At the transition-state theory on r2SCAN+rVV10 level, tricarbonyl(1,3-cyclohexadiene)ruthenium adsorbed on a full inhibitor layer of bis(dimethylamino)dimethylsilane (bound by SiMe2(NMe2)2 + H* → SiC4H12N* + C2H7N; 2.1 per nm²) on amorphous SiO2 with 4.1 OH per nm² (1.45 nm² cell, gas at 10 Pa) (remark: not checked against measurements; one patch of a glass that a learned potential made; the slab has a lower form; with estimated vibrations) shows a log10 θ$_{eq}$ of the intact molecule at 250 °C, neglecting reactions of -7.9.